Computed values

gallium zinc oxide (amorphous, 2 Ga per 1 Zn), O atom (neighbours Ga at 1.79 Å (which has 4 O), Ga at 1.82 Å (4 O), Zn at 2.10 Å (5 O); 3.01 Å from the defect) at an O vacancy (charge +2; the missing O was bonded to 3 Ga; nearest metals Ga at 2.0 Å, Ga at 2.5 Å, Ga at 3.1 Å, Ga at 3.5 Å and Ga at 3.5 Å) | r²SCAN ΔSCF (remark: not checked against measurements; a learned potential made the glass; without the cell's charged background, about 0.2 eV higher per unit of positive charge) | core-level O 1s binding-energy shift (relative to its element's mean in the defect-free film): -0.14 eV
chlorine-passivated Si(100)-2×1 surface with a single Cl on every dimer atom, O atom (in C13H17HfO; bonded to C and Hf) of reacted Hf(MeCp)2Me(OMe) (split into C13H17ClHfO (with Cl from the slab, with no bond to the surface) and CH3 (on Si)), adsorbate coverage of 0.42 per nm² | r²SCAN ΔSCF on r²SCAN+rVV10 geometries (remark: not checked against measurements; other products may be lower) | core-level O 1s binding-energy shift (relative to O bonded to C and Hf in gaseous Hf(MeCp)2Me(OMe)): -0.43 eV | initial-state part of the O 1s shift (relative to O bonded to C and Hf in gaseous Hf(MeCp)2Me(OMe)): 0.36 eV | final-state (screening) part of the O 1s shift (relative to O bonded to C and Hf in gaseous Hf(MeCp)2Me(OMe)): -0.79 eV
monoclinic ZrO2(010) between TiN(001) electrodes with 5.5 more O per nm², O atom (bonded to 2 Zr at 1.91 to 2.05 Å with an angle of 139°; 1.6 Å from the defect's centre; 2.6 Å into the monoclinic ZrO2(010) from the electrode's outer plane) at an O vacancy (4.2 Å into the monoclinic ZrO2(010) from the electrode's outer plane) in a stack | LAK ΔSCF on r²SCAN geometries (remark: atoms' shifts narrowly missed their lab check; one small model of the interface) | core-level O 1s binding-energy shift (relative to the same atom without the defect): 0.66 eV
non-crystalline In–Ga–Zn oxide with [In]:[Ga]:[Zn] = 5:1:6, O atom (neighbours Zn at 1.98 Å (which has 4 O), In at 2.03 Å (6 O), In at 2.06 Å (5 O)), defect-free, melt-quenched sample 5 | HSE06 ΔSCF on r²SCAN geometries (remark: not checked against measurements; a learned potential made the glass) | core-level O 1s binding-energy shift (relative to its element's mean in the defect-free film): -0.56 eV
amorphous In-Ga oxide (In:Ga = 1:2), O atom (neighbours Ga at 1.82 Å (which has 4 O), Ga at 1.87 Å (4 O), In at 2.15 Å (5 O); 2.58 Å from the defect) at an O vacancy holding one H (charge +1; as H on metal; the missing O was bonded to 2 In and 2 Ga; nearest metals Ga at 1.9 Å, In at 2.1 Å, In at 2.3 Å, Ga at 2.5 Å and Ga at 3.7 Å) | LAK ΔSCF on r²SCAN geometries (remark: not checked against measurements; a learned potential made the glass; the structure isn't a minimum in HSE06; without the cell's charged background, about 0.2 eV higher per unit of positive charge) | core-level O 1s binding-energy shift (relative to its element's mean in the defect-free film): 0.99 eV
amorphous HfO2 film on amorphous InGaZnO4, O atom (bonded to 1 Zn at 1.91 Å and 2 In at 2.04 to 2.14 Å; 5.2 Å from the defect's centre; 5.3 Å into the amorphous InGaZnO4 from the interface) at a Ga vacancy with added 2 H (charge +2; spin moment 1 μB; 2.3 Å into the amorphous InGaZnO4 from the interface) in a stack | r²SCAN ΔSCF on HSE06 geometries (remark: atoms' shifts narrowly missed their lab check; one small model of the interface; the mean of any spin-split line; includes a wider rearrangement of the stack; atoms move off their sites) | core-level O 1s binding-energy shift (relative to the mean line inside the amorphous InGaZnO4 without the defect): -0.51 eV
amorphous HfO2 film on amorphous In2O3, O atom (bonded to 1 H at 0.96 Å and 2 In at 2.17 to 2.27 Å; bonded to the added H; 2.7 Å into the amorphous In2O3 from the interface) at an In vacancy with added 3 H (charge +6; 3.0 Å into the amorphous In2O3 from the interface) in a stack | HSE06 ΔSCF (remark: atoms' shifts narrowly missed their lab check; one small model of the interface; includes a wider rearrangement of the stack; an unsure alignment) | core-level O 1s binding-energy shift (relative to the same atom without the defect): 2.60 eV
non-crystalline In–Ga–Zn oxide with [In]:[Ga]:[Zn] = 2:1:2, O atom (of those within 4 Å) whose 1s level changes most at an O vacancy (charge 0) | r²SCAN ΔSCF (remark: not checked against measurements; a learned potential made the glass; some sites may ionize in a larger cell; some sites include a lasting rearrangement of the glass) | core-level O 1s binding-energy shift (relative to its element's mean in the defect-free film, mean over 27 sites): 0.00 eV | core-level O 1s binding-energy shift (relative to its element's mean in the defect-free film, lowest of 27 sites): -0.49 eV | core-level O 1s binding-energy shift (relative to its element's mean in the defect-free film, highest of 27 sites): 0.49 eV | scatter (1σ) of the core-level O 1s binding-energy shift (over 27 sites): 0.26 eV | core-level O 1s binding-energy shift (relative to its element's mean in the defect-free film, mean over the 5 sites where it's bonded to 2 In, 1 Ga and 1 Zn): 0.05 eV
amorphous Al2O3 on amorphous InGaZn4O7, O atom (bonded to 3 Al at 1.73 to 1.86 Å; 2.7 Å from the defect's centre; 4.4 Å into the amorphous Al2O3 from the interface) at an O vacancy with added H (charge +3; 2.6 Å into the amorphous Al2O3 from the interface) in a stack | PBEsol ΔSCF on HSE06 geometries (remark: atoms' shifts narrowly missed their lab check; one small model of the interface; includes a wider rearrangement of the stack; atoms move off their sites; the passivant doesn't stay bonded at the defect) | core-level O 1s binding-energy shift (relative to the mean line inside the amorphous Al2O3 without the defect): 0.98 eV | initial-state part of the O 1s shift (relative to the mean line inside the amorphous Al2O3 without the defect): 0.76 eV | final-state (screening) part of the O 1s shift (relative to the mean line inside the amorphous Al2O3 without the defect): 0.22 eV
alpha-Al2O3 (R-3c, No. 167), (Hf_Al + v_Al) complex, charge -2, atom: O with 3 Al at 1.75 to 1.84 Å, 2.1 Å from the defect | PBEsol ΔSCF on r²SCAN geometries (remark: such values missed their lab check) | core-level O 1s binding-energy shift (relative to the perfect crystal): -1.65 eV
hydroxylated hexagonal La2O3(0001), with 10.0 OH per nm², surface O atom (bonded to 2 H and 2 La; donating an H bond to O; 0.1 Å above the adsorbate-free surface's top heavy atom) beside reacted SiMe3Cl (split into C3H9Si (on O) and Cl (on La)), coverage 0.83 per nm² | PBEsol ΔSCF on r²SCAN+rVV10 geometries (remark: its lab check passed, but had no case like this; one of several forms of this termination; the surface is metastable, as it has a lower form; the substrate's O line converged slowly; other products may be lower; a little less sure, as it converged slowly) | core-level O 1s binding-energy shift (relative to the substrate's own line): 4.35 eV
4H-SiC(11-20) surface covered with nitrided SiO2, O atom (bonded to 2 Si at 1.60 to 1.62 Å with an angle of 123°; 5.4 Å from the defect's centre; 3.3 Å into the amorphous SiO2 from the other interface) at interstitial H (charge -1; 3.5 Å into the amorphous SiO2 from the interface) in a stack | HSE06 ΔSCF (remark: atoms' shifts narrowly missed their lab check; one small model of the interface) | core-level O 1s binding-energy shift (relative to the mean line inside the amorphous SiO2 without the defect): -0.71 eV